compound & space group & case & method & remark & result \\
\hline
GaAl2N2As & P3m1 & - & r2SCAN+D4 & - & D(E) averaged from about 0.4 eV below to about 0.4 eV above EF 0.111 states/eV per atom \\
monoclinic Au4CuPd3 & C2/m & - & vdW-DF-cx & doubtful: the average over energy may be far from the value at the Fermi level itself, and can even change the other way & D(E) averaged from about 0.4 eV below to about 0.4 eV above EF 0.533 states/eV per atom \\
Ti2Se & C2/m & (100) surface, 13.7 Å film & HISS & - & D(E) averaged from about 0.2 eV below to about 0.2 eV above EF 0.384 states/eV per atom \\
cubic AuCu4Sn & F-43m & neutral antisite Au on the Sn sublattice (Au_Sn), 24-atom supercell, referenced to the pure elements & DFT-PBEsol & doubtful & defect formation energy 0.25 eV \\
tetragonal Au2Co4Mn2N & I4/mmm & - & DFT-PBEsol & - & ΔEf -0.02 eV/atom \\
(010) monoclinic NbO5V surface & P21/m & 9.2-Å-thick slab & r2SCAN+D3(BJ) & - & calculated band gap 1.68 eV \\
(100) tetragonal As2GaIn4Sb3 surface & I-4m2 & 8.9-Å-thick slab & AM05 & - & calculated lowest direct band-gap energy E_dir 0.533 eV \\
tetragonal AgAuZr2 & P4/mmm & - & OFR2 & - & D(E) averaged from about 0.2 eV below to about 0.2 eV above EF 1.132 states/eV per atom; mean carrier speed at the Fermi energy 4.350 10⁵ m/s \\